NaCl-type KH was studied in MACE-MPA-0 (machine-learned potential), where its Hill shear modulus equals 11.78 GPa, its E_Hill equals 29.75 GPa, its elastic constant C11 equals 38.76 GPa, its elastic constant C12 equals 12.03 GPa and its elastic constant C44 equals 10.82 GPa.
Within DFT (PBEsol), SnSi7 (P-4m2) (on the lattice of GeSi7) (remark: doubtful: the k-mesh, or the interpolation on it, may be too coarse) is found to have a Hill shear modulus of 45.49 GPa, an E_Hill of 119.0 GPa, an elastic constant C11 of 162.5 GPa, an elastic constant C12 of 75.38 GPa, a polycrystalline Poisson's ratio ν (Hill average) of 0.309 and a polycrystalline longitudinal sound velocity of 7.202 km s⁻¹.
Within PET-OMat-S (machine-learned potential), In2Ga5As2Sb5 (No. 8) is found to have a Hill shear modulus of 25.93 GPa and an E_Hill of 64.88 GPa.
ordered Nb0.5Ta0.5C (No. 123) was studied in MACE-MPA-0 (machine-learned potential), where its Hill shear modulus equals 199.2 GPa, its E_Hill equals 504.9 GPa, its elastic constant C11 equals 617.5 GPa, its elastic constant C12 equals 288.1 GPa, its elastic constant C13 equals 185.2 GPa and its elastic constant C33 equals 707.6 GPa.